Simulation summary

When scandium oxyfluoride (ScOF) [Pmmn, orthorhombic] is calculated with r2SCAN+D4, the mass density is 3.82 g/cm^3 and the E_hull (compound itself excluded from the hull) is 63 meV atom⁻¹. When copper zinc nickel sulfide (Cu8Zn9NiS18) [P31m, trigonal] is calculated with r2SCAN, the mass density is 4.38 g/cm^3, the E_hull (compound itself excluded from the hull) is 48 meV atom⁻¹, the E_coh is 3.44 eV/atom and the density of states at the Fermi level is 0.11 per eV per atom. We ran optB86b-vdW on Bi2TeI [R-3m] and found that its mass density is 7.46 g/cm^3, its E_hull (compound itself excluded from the hull) is 8 meV atom⁻¹ and its density of states at the Fermi level is 0.02 per eV per atom. We ran r2SCAN on Sm2OSF2 [P63/m] and found that its mass density is 6.55 g/cm^3 and its E_hull (compound itself excluded from the hull) is 1 meV atom⁻¹. We ran r2SCAN on FO4Rb3Te [P-43m, cubic] and found that its mass density is 3.78 g/cm^3, its E_hull (compound itself excluded from the hull) is 18 meV atom⁻¹ and its E_coh is 3.66 eV/atom. When Ba2As [R-3m] is calculated with LDA, the mass density is 4.03 g/cm^3 and the density of states at the Fermi level is 0.74 per eV per atom. We ran r2SCAN+rVV10 on silver thioarsenate (Ag3AsS4) [Pmn21, orthorhombic] and found that its mass density is 5.02 g/cm^3, its E_hull (compound itself excluded from the hull) is 10 meV atom⁻¹ and its E_coh is 3.24 eV/atom. When Li2ZrTeO6 [R3] is calculated with r2SCAN, the mass density is 5.10 g/cm^3 and the E_hull (compound itself excluded from the hull) is -2 meV atom⁻¹. We ran r2SCAN+rVV10 on Al2GeN4Zn [Pc, monoclinic] and found that its mass density is 4.76 g/cm^3, its E_hull (compound itself excluded from the hull) is 8 meV atom⁻¹ and its E_coh is 5.08 eV/atom. When hafnium antimonide (HfSb) [Cmcm, orthorhombic] is calculated with r2SCAN, the mass density is 10.87 g/cm^3, the E_hull (compound itself excluded from the hull) is -95 meV atom⁻¹, the E_coh is 5.08 eV/atom and the density of states at the Fermi level is 0.57 per eV per atom. We ran r2SCAN on potassium platinum hydride (K3PtH6) [Cmmm, orthorhombic] and found that its mass density is 3.30 g/cm^3, its E_hull (compound itself excluded from the hull) is 11 meV atom⁻¹ and its E_coh is 2.66 eV/atom. When intermetallic LuSn2 [Cmcm, orthorhombic] is calculated with r2SCAN+rVV10, the mass density is 9.29 g/cm^3, the E_hull (compound itself excluded from the hull) is -26 meV atom⁻¹, the E_coh is 4.40 eV/atom and the density of states at the Fermi level is 0.37 per eV per atom. We ran r2SCAN on palladium telluride (Pd2Te) [P4/nmm, tetragonal] and found that its mass density is 10.14 g/cm^3, its E_coh is 3.76 eV/atom and its density of states at the Fermi level is 0.527 per eV per atom. We ran r2SCAN+rVV10 on calomel (mercurous chloride) and found that its mass density is 7.32 g/cm^3, its E_hull (compound itself excluded from the hull) is -86 meV atom⁻¹ and its E_coh is 1.77 eV/atom. In the lab, it shows a density of 7.16 g/cm³ (tetragonal, 298 K) and a cohesive energy of 631.21 kJ/mol for Hg2Cl2 (enthalpy of atomisation at 298 K). When potassium gallium aluminum silicide (K2GaAlSi2) [P-6m2, hexagonal] is calculated with r2SCAN+rVV10, the mass density is 2.34 g/cm^3 and the E_coh is 3.19 eV/atom. We ran r2SCAN on Na3YHg4 [Im-3m] and found that its mass density is 8.05 g/cm^3, its E_coh is 1.44 eV/atom and its density of states at the Fermi level is 0.778 per eV per atom. We ran r2SCAN on thorium silicide (Th2Si) [I4/mcm, tetragonal] and found that its mass density is 9.99 g/cm^3, its E_coh is 6.07 eV/atom and its density of states at the Fermi level is 0.583 per eV per atom. We ran r2SCAN on strontium thiocyanate (Sr(SCN)2) [P-4m2, tetragonal] and found that its mass density is 2.35 g/cm^3, its E_hull (compound itself excluded from the hull) is 217 meV atom⁻¹ and its E_coh is 5.14 eV/atom. When intermetallic LiPtIn2 [Fm-3m, cubic] is calculated with r2SCAN+rVV10, the mass density is 10.38 g/cm^3, the E_hull (compound itself excluded from the hull) is 13 meV atom⁻¹, the E_coh is 3.85 eV/atom and the density of states at the Fermi level is 0.22 per eV per atom. When ClF3GePb [P3m1, trigonal] is calculated with r2SCAN+rVV10, the mass density is 5.52 g/cm^3 and the E_coh is 3.95 eV/atom. When barium platinum phosphide (BaPtP) [P-6m2, hexagonal] is calculated with PBEsol, the mass density is 8.57 g/cm^3 and the density of states at the Fermi level is 0.51 per eV per atom. When Cd3Po2Se [Imm2, orthorhombic] is calculated with r2SCAN, the mass density is 6.60 g/cm^3, the E_hull (compound itself excluded from the hull) is 16 meV atom⁻¹, the E_coh is 2.16 eV/atom and the density of states at the Fermi level is 0.00 per eV per atom. When Na5TaO5 [C2/c] is calculated with r2SCAN, the mass density is 4.09 g/cm^3, the E_hull (compound itself excluded from the hull) is -1 meV atom⁻¹ and the E_coh is 4.71 eV/atom. When lanthanum dichloride (LaCl2) [I4/mmm, tetragonal] is calculated with r2SCAN+rVV10, the mass density is 4.68 g/cm^3, the E_coh is 4.80 eV/atom and the density of states at the Fermi level is 0.299 per eV per atom.